triclinic perovskite bismuth nickelate | r2SCAN+U | electron effective mass in a direction tilted 21 degrees from the a axis 1.2 m_e | electron mass 10° off the ab-plane normal 1.6 m_e | electron effective mass m* along a direction tilted 22° from the reciprocal axis b* 2.8 m_e
CaCuCo2F8 in Cmmm | r2SCAN+U | largest on-site spin moment (sphere-integrated) 2.63 Bohr magnetons